Computed values

1. ScPO3 [R3m]: SevenNet-0 (machine-learned potential) atomic volume 14.5 Å³ per atom